Computed values

At the rev-vdW-DF2 level, the reaction Ru(tmm)* + O* → Ru* + CH2C(CH2)CH2O* on Ru(10-11) (tmm: trimethylenemethane) (remark: this method puts whole depositions too far uphill) shows a reaction energy relative to isolated adsorbed species, without coadsorbate interactions of 1.00 eV.